Computed values

Na2IrNi [R3m, No. 160]
functional: r²SCAN+D3(BJ)
cell volume per atom: 18.0 A^3/atom